Simulation summary

* gas-phase TS for protolytic formation of Ta(NH₂)₄I from Ta(NH₂)₃I₂ and NH₃ with release of HI, reaction path with spin multiplicity 1: ωB97X-D3(BJ) r(H–I) for the bond being formed 1.70 Å, MBO of the forming H–I bond 0.79